At the r2SCAN+rVV10 level, the etch step (*Si)2(*SiH)Si(NH2) + HF(g) + HF(g) → (*Si)(*SiH)SiF(NH2) + *SiH + HF(g) (HF breaking the Si-Si back bond, with a second HF as the proton's relay) on Si(100)-(2×1) fully covered by NH2–Si–Si–H dimers, all oriented the same way within the row (cell area 1.18 nm²) (remark: the relay never takes the proton) shows a zero-point correction to the activation barrier (from the adsorbed state) of -0.15 eV and a zero-point correction to the transition-state energy (relative to the separated reactants) of 0.01 eV.

According to RPBE, Ti substituting for Mo complexed with C substituting for S (Ti_Mo–C_S) in molybdenite (moly disulfide) (P63/mmc) (2H polytype, at the measured lattice, charge 0, Cs symmetry, local vibrational mode: the 3rd highest of 3) (remark: may lie within the host's longitudinal optical band) has a harmonic wavenumber of 482 cm-1.

According to rev-vdW-DF2, the elementary step H2O* ⟶ OH* + H* on a Ru(10-15) surface precovered with 4-isopropyltoluene at 0.6 nm⁻² (1.69 nm² cell, cymene: p-cymene) (remark: this method missed its lab check on clean surfaces' barriers; the search may have missed a lower arrangement of the layer; the clean surface's cell may differ in width) has an energy of the transition state less that on the clean surface, both relative to the gas of 0.21 eV.

According to r2SCAN, Pb in bcc Mo at the Σ = 3 symmetric tilt boundary, GB plane (112), rotation axis [1-10] (ground-state solute position, one solute per 0.73 nm² of boundary) has a shortest Pb-Mo distance from the solute of 2.82 Å, a Bader charge of the Pb solute of -0.40 e and a Voronoi volume of the Pb solute of 17.4 Å³.

At the ωB97M-V/SMD//B3LYP-D4 level, the aqueous cleavage of the Ge-H bond of GeH2(GeH3)-H (a cluster model of germanium) by HF2⁻ with NH4⁺ (3 further explicit waters, etchant at 1 mol/L, its parts already together, direct path with no adduct) (remark: this method missed its lab check; ωB97M-V's barriers for Ge and SiGe are far above those from measured etch rates) shows a gas-phase electronic part of the Gibbs energy barrier at 25 °C of 76.4 kJ/mol, a continuum solvation part of the Gibbs energy barrier at 25 °C of 4.0 kJ/mol, a zero-point part of the Gibbs energy barrier at 25 °C of -1.8 kJ/mol, a thermal enthalpy part of the Gibbs energy barrier at 25 °C of 1.8 kJ/mol and an entropic (-TΔS) part of the Gibbs energy barrier at 25 °C of 46.6 kJ/mol.

According to HSE06 on r2SCAN geometries, an O atom (bonded to 3 Ga; 2.74 Å from the defect) at an O vacancy holding one H (charge +1; as H on metal; the missing O was bonded to 3 Ga; nearest metals Ga at 1.8 Å, Ga at 1.9 Å, Ga at 2.8 Å, Ga at 3.5 Å and Ga at 3.7 Å) in a-GaZnO (Ga:Zn = 2:1) (remark: such values missed their lab check; a learned potential made the glass; includes a lasting rearrangement of the glass) has a quadrupole coupling C_Q of ¹⁷O of 6.64 MHz.

At the PBEsol ΔSCF on r2SCAN+rVV10 geometries level, an F atom (in F4Mo; bonded to Mo; F-Mo 1.80 Å) of reacted MoF6 (split into F4Mo (on Hf and O) and 2 × F (on Hf)) on clean (001)-oriented monoclinic HfO2 surface (surface concentration Γ = 0.95 nm⁻²) (remark: not checked against measurements; the surface is metastable, as it has a lower form; other products may be lower; less sure, as electrons probably drifted into a level that the hole pulls down) shows a core-level F 1s binding-energy shift (relative to F bonded to Mo in gaseous MoF6) of -1.39 eV.

At the r2SCAN+rVV10 level, the band of the O-H stretch of hydrogen-bonded OH bonded to Si (the lower in wavenumber of 2 such; one mode per cell) at the reacting site before the step O-H* + O-Si(nPr)Cl2* → (O)2Si(nPr)Cl* + HCl (earlier: Si(nPr)Cl3 binds at O-H and loses Cl as HCl) on amorphous SiO2 surface with 4.1 OH groups per nm² (1.5 nm² surface cell) (remark: such values missed their lab check in r2SCAN+rVV10; one small patch, and a learned potential made the glass) shows a harmonic wavenumber of 3480 cm-1 and a harmonic wavenumber with D in place of H of 2536 cm-1.

At the LDA on r2SCAN+rVV10 geometries level, Sr-doped 180° (010) domain wall (Sr on the Zr site) in the polar orthorhombic Pca2_1 phase of ZrO2 (wall without tetragonal-mode reversal or polar-layer shift, moving with O kept inside its cation tetrahedron, one q = -2 defect per 54 Å² of wall, located at (0, 0, 0) in the non-polar parent cell) (remark: not checked against measurements; the periodic cell distorts the wall's potential step; the wall slides freely from some places; uncorrected for its images' field, which can attract the wall; may be far too low, as this method favours a form midway through the step) shows a barrier for the wall to step through the defect (easier direction) of 0.069 eV and a barrier for the wall to step through the defect (harder direction) of 0.158 eV.

According to PBEsol on HSE06 geometries, Pd on Ga's site in wurtzite GaN (P63mc) (charge +1, spin 1, about C3v symmetry, nucleus: Ga with 4 N at 1.94 to 1.99 Å, 5.14 Å from the atom with the most spin) has a quadrupole coupling eQVzz/h of ⁶⁹Ga of 9.08 MHz and a net spin on the atom (in its Voronoi cell) of 0.000 electrons.

According to r2SCAN on HSE06 geometries, B on Al's site next to Mg on Al's site in wurtzite AlN (P63mc) (charge +1, spin 1, about Cs symmetry, nucleus: Al with 4 N at 1.87 to 1.91 Å, 6.03 Å from the atom with the most spin) has a quadrupole coupling eQVzz/h of ²⁷Al of 4.96 MHz and a net spin on the atom (in its Voronoi cell) of -0.001 electrons.

At the r2SCAN+rVV10 level, the reaction Si-OH + CH3OH → Si-OCH3 + H2O of one molecule with one Si-OH bond in a-SiO2 (1 OH per 6 Si, Si36O75H6 supercell) (at one 1.61 Å bond picked for a low transition state, with the attacked Si bonded to 4 O, and the leaving O to 1 H and 1 Si at an angle of 121° to the bond, with the molecule beside it, before it reacts) (remark: the glass is a bond-switching model) shows a Bader charge of the attacked Si of 3.25 e, a Bader charge of the leaving O of -1.46 e, a Bader charge of the molecule's O of -1.18 e and a Bader charge of the transferred H of 0.62 e.

According to HSE06 on r2SCAN geometries, an O atom (bonded to 3 In and 1 Zn; 2.99 Å from the defect) at interstitial H (charge -1; as H on metal; nearest metals In at 1.9 Å, In at 2.0 Å, Zn at 2.3 Å, Zn at 2.8 Å and In at 3.2 Å) in amorphous In-Ga-Zn oxide (In:Ga:Zn = 3:1:2) (remark: such values missed their lab check; a learned potential made the glass; usually not the lowest form at this charge) has a quadrupole coupling C_Q of ¹⁷O of -1.74 MHz.

According to optB88-vdW//rev-vdW-DF2, the reaction CO2* → CO* + O* on Al-terminated RuAl(100) precovered with 11.2 CO per nm² (1.07 nm² cell) (remark: not checked against measurements; an adsorbed state may be short-lived; the layer rearranges into a higher form than its reference, and a lower one may exist) has a reaction energy (each species adsorbed separately) of 0.81 eV.

According to PBEsol on r2SCAN+rVV10 geometries, a polar Pca2_1 Hf0.5Zr0.5O2(001) slab between the (110) faces of two molybdenum electrodes shorted together (8 cation monolayers, chemically ordered alloy, epitaxially strained bcc Mo, ideal abrupt monodomain, nonpolar reference cubic fluorite, Pt substituted for the electrode metal in the plane next to the film at the top interface, P pointing toward the bottom, away from the top interface) (remark: the same calculation in HSE06 missed its lab check; an electrode reconstructed) has an electron barrier (interface that the polarization points away from) of 1.93 eV, an electron barrier (interface that the polarization points toward) of 1.25 eV, a hole barrier (interface that the polarization points away from) of 2.07 eV and a hole barrier (interface that the polarization points toward) of 2.75 eV.

At the RPBE//r2SCAN+rVV10 level, the reaction Ta(NMe2)5 → Ta(NMe2)4* + NMe2* (dissociative adsorption) on bare W(110) (1.13 nm² cell) (remark: not checked against measurements) shows a reaction energy (from the separated reactants to the product, at the best site found) of -0.38 eV.

According to r2SCAN-D4/SMD//B3LYP-D4, the breaking of the Si-Ge bond in a cluster model of SiGe, Si(OH)3-Ge(SiH3)3, on reaction with OH⁻ in the aqueous phase (3 additional explicit water molecules, 1 M etchant, associative mechanism) (remark: this method missed its lab check; the change with temperature is unreliable; ωB97M-V's barriers for Ge and SiGe are far above those from measured etch rates) has a log10 of the Eyring rate per bond in s⁻¹ (80 °C, 1 mol/L of etchant) of 3.9.

According to r2SCAN, an O atom (bonded to 2 Ga and 1 Zn; 3.17 Å from the defect) at interstitial H (charge -1; as H on metal; nearest metals Zn at 1.7 Å, Ga at 1.9 Å, Ga at 2.8 Å, In at 2.8 Å and Zn at 2.9 Å) in amorphous In-Ga-Zn oxide (In:Ga:Zn = 1:3:6) (remark: not checked against measurements; a learned potential made the glass; usually not the lowest form at this charge; without the cell's charged background, about 0.2 eV higher per unit of positive charge; with the core hole its sign may differ) has an initial-state O 1s binding-energy shift (relative to its element's mean in the defect-free film) of 0.27 eV and an initial-state O 1s binding-energy shift (relative to the same atom without the defect) of 0.00 eV.

At the HSE06 level, Se substituting for O (Se_O) in m-zirconium(IV) oxide (charge +3, spin 1/2, on the O site with 3 Zr at a mean 2.09 Å, about C1 symmetry, nucleus: O with 1 Se at 1.90 Å and 3 Zr at 2.23 to 2.26 Å, 1.9 Å from the atom with the most spin) (remark: this charge is never the stable one) shows a net p spin on the atom (in its PAW sphere) of 0.069 electrons.

At the r2SCAN molecular dynamics level, the recoil ejection of GaF from the surface of bare a-InGaZnO4 modified by 2:1 F-for-O replacement (0.9/nm²) (kick along the outward normal to the group GaF as a whole with ligands that it shared with its neighbours, which has 3 Ga-O, 1 Ga-F and 1 F-In bonds to the surface and whose Ga lies 1.48 Å below the highest atom, 1.16 nm² cell at 0 K, one trajectory after a recoil of 17.18 eV, the departing fragment being the kicked atoms with any ligands that hung on them, less any that have broken away) (remark: a learned potential made the glass) shows a magnetic moment within the departing fragment's atomic spheres (at 8.75 fs) of 0.00 μB, a magnetic moment within the departing fragment's atomic spheres (at 18.06 fs) of 0.00 μB, a magnetic moment within the departing fragment's atomic spheres (at 27.95 fs) of 0.00 μB, a magnetic moment within the departing fragment's atomic spheres (at 39.19 fs) of 0.00 μB, a magnetic moment within the departing fragment's atomic spheres (at 51 fs) of 0.00 μB and a magnetic moment within the departing fragment's atomic spheres (at 65.31 fs) of 0.00 μB.

At the rev-vdW-DF2 on r2SCAN+rVV10 geometries level, one Re atom on free-standing monolayer 1T-HfS2 with one S vacancy in the upper face (remark: not checked against measurements) shows a barrier to pass through the sheet from where it lands (from above) of 1.45 eV and a barrier to pass through the sheet from where it lands (from below) of 1.79 eV.

At the r2SCAN on r2SCAN+rVV10 geometries level, a polar o-phase (Pca21) HfO2 (111) film with 6 layers of metal ions and vacuum on both sides (polar axis c, with 1 × (OH⁻ added on the positive face and H⁺ added on the negative face), doped with 1 Si for Hf per 45 Å² cell, dopants in the outermost cation layer at the polarization's positive face) (remark: not checked against measurements) shows a solution energy (taking up α-cristobalite and giving off monoclinic HfO2) of 0.955 eV per Si.

At the HSE06-D3(BJ)//r2SCAN+rVV10 with a ωB97M-V cluster correction level, the reaction GeH3SiH3(g) → GeH3* + SiH3* (dissociative adsorption) at two bonded surface atoms (bare Ge and bare Ge) on hydrogen-passivated germanium (110) surface outside the reaction site (1.36 nm² supercell) (remark: r2SCAN+rVV10 missed its lab check on barriers; a lower path may exist; other bonds change too; the product isn't quite the equation's) shows a reverse barrier of 0.87 eV.

According to DD-PBE0 on HSE06 geometries, Sc substituting for Si complexed with O substituting for C (Sc_Si–O_C) in 4H-carborundum (P63mc) (4H polytype, charge 0, spin 1/2, on the hexagonal site of C and the quasi-cubic site of Si, about C1 symmetry, nucleus: Si with 4 C at 1.87 to 1.89 Å, 2.93 Å from the atom with the most spin) has a net spin on the atom (in its Voronoi cell) of 0.028 electrons.

At the r2SCAN on r2SCAN+rVV10 geometries level, a polar o-phase (Pca21) Hf0.5Zr0.5O2 (111) film with 5 layers of metal ions and vacuum on both sides (clean slab, biaxial strain of -1.5%, polar axis along c, alternating Hf/Zr layers) (remark: not checked against measurements; it may have no barrier to the lower form; only metastable) shows a vacuum level at the polarization's positive face minus that at its negative face of -2.16 eV.

At the ωB97X-D3(BJ) level, the transition state of the gas-phase reaction MoCp2 + SiH3NHSiH3 → MoH(N(SiH3)2)Cp2 (triplet path; second reactant: a molecular model of an imide bridge; surface modeled: silicon nitride) shows a magnitude of the imaginary frequency of 854 cm-1, a total Hirshfeld charge on the first reactant's atoms of 0.53 e and a net spin population on the first reactant's atoms of 1.76.

According to PBEsol ΔSCF on r2SCAN+rVV10 geometries, a C atom (in CH2Al; bonded to 2 H and Al) of the adsorbed product of the step O-AlMe2* → O-Al(CH2)* + CH4 (earlier: AlMe3 monomer binds at O-H and loses Me as CH4) on hydroxyl-terminated α-Al2O3(0001) at a bridging OH coverage of 15.3 nm⁻² (surface concentration Γ = 0.73 nm⁻²) (remark: its lab check passed, but had no case like this; the product may have lower forms) has a core-level C 1s binding energy (from the vacuum level of the adsorbate-free surface, calibrated to one measured line) of 284.91 eV.

At the TASK level, O_i near the a-SiO2/a-InGaZnO4 interface (amorphous SiO2 layer, 1.8 Å away from interface 1, bonded to 2 silicon atom(s) when the charge is +2 and 2 when it is -2) (remark: one site in one model; includes a wider rearrangement of the stack; the defect moves or rebonds away from this site; not converged with the cell's size; an unsure charge correction; its depth differs with its charge; the same calculation in HSE06 missed its lab check) shows an effective correlation energy U (charge +1) of -0.25 eV.

At the rev-vdW-DF2 level, subsurface interstitial P under the Si-terminated hexagonal MoSi2(10-11) surface (1.4 P atoms/nm², lowest-energy site within 2.15 Å below the surface) (remark: a host atom moved far off its site; metastable, as a structure with a displaced host atom lies over 1 eV lower) shows a vibrational frequency of P in the fixed host (lowest of three modes) of 262 cm⁻¹, a vibrational frequency of P in the fixed host (middle of three modes) of 322 cm⁻¹ and a vibrational frequency of P in the fixed host (highest of three modes) of 475 cm⁻¹.

At the PBEsol ΔSCF on r2SCAN+rVV10 geometries level, a C atom (bonded to 3 H and N; one of 2 alike) of intact adsorbed SiMe3(NMe2) on β-Si3N4 (10-10) surface without adsorbates (surface concentration Γ = 0.76 nm⁻²) (remark: its lab check passed, but had no case like this; a bond of the surface opens) shows a core-level C 1s binding energy (from the vacuum level of the adsorbate-free surface, calibrated to one measured line) of 292.16 eV.

At the PBEsol ΔSCF on r2SCAN+rVV10 geometries level, an N atom (in NH2; bonded to 2 H, and to 2 Ni of the surface) of the adsorbed product of the step NH3 → NH2* + H* (NH3 dissociates at a bond to H) on bare (111)-oriented nickel surface (surface concentration Γ = 1.20 nm⁻²) (remark: not checked against measurements; the product may have lower forms) shows a core-level N 1s binding-energy shift (relative to N bonded to 3 H in gaseous NH3, after adding the adsorbate-free surface's work function) of -2.33 eV.

According to r2SCAN+rVV10 on rescaled r2SCAN geometries, an interstitial He atom (He_i) in iridium(IV) oxide (P42/mnm) (preferred site, He with 6 O and 2 Ir as neighbors, referenced to gas-phase He) (remark: not checked against measurements) has a solution energy (without zero-point energy) of 2.00 eV and a solution energy (with zero-point energy from r2SCAN) of 2.11 eV.